Computed values

Be4Mg2NP3(010) slab (Cm), 7.0 Å film
functional: DFT (PBEsol)
surface energy: 0.65 J/m2

Cl3Sc (R-3), freestanding sheet, 2 layers
functional: PBE+D3(BJ)
electron effective mass: 2.25 m_e

h-BN-type MgO(11-20) slab, 3.5 Å film
functional: HSE06@PBE
electron affinity: 2.26 eV
expt.: MgO (Fm-3m): electron affinity 1 eV

MoW4, (100)-oriented slab, about 13 Å thick ({211} on the underlying cubic axes)
functional: DFT (PBE)
work function: 4.34 eV

BNa3Se3 (C2/c)
functional: LDA+SOC
hole mass (harmonic mean over directions): 1.421 m_e

CoNiSi4 (P4/mmm), neutral interstitial C, 24-atom cell, from the pure elements
functional: DFT (PBEsol)
formation energy: 4.16 eV

Fe3Ni2 (R-3m)
functional: DFT (PBEsol)
remark: doubtful: it includes the strain energy of another functional's geometry
formation energy: 0.09 eV/atom

Hf4S10Zr (C2/m)
functional: DFT-LDA
calculated band gap: 0.64 eV

Zn2SnGeO6 (R3), neutral Sn-on-Ge antisite, 40-atom cell
functional: HSE06@PBE
calculated widest gap near the Fermi level: 2.999 eV
calculated gap between filled and empty levels: 2.999 eV

GeO4Si (I41md)
functional: PBE0@PBE
calculated band gap: 5.76 eV

stishovite (SiO2) (P42/mnm), (110) surface, 14.8 Å film
functional: SCAN
electron affinity: 3.63 eV
expt.: SiO2 (amorphous): electron affinity 0.9 eV (300 K, approximate)

CNTiW (P3m1), Zr-on-Ti substitution, 25% Zr
functional: r2SCAN meta-GGA
density of states within about 0.4 eV of the Fermi level: 0.166 states/eV per atom
spin polarisation near the Fermi level: -10.24 %
largest spin moment on one atom: 0.800 μB

InAlSb2 (P3m1)
functional: HSE06@PBE
calculated smallest direct gap: 1.095 eV

F3In (R-3c), neutral missing F atom, 32-atom cell, In-rich
functional: MACE-MPA-0 (machine-learned potential)
formation energy: 0.60 eV

AlN2Sc(11-20) slab (P3m1), 8.3 Å film
functional: r2SCAN meta-GGA
ionization potential: 4.37 eV

In3N4Sc (Pm-3m)
functional: r2SCAN meta-GGA
bulk modulus: 192 GPa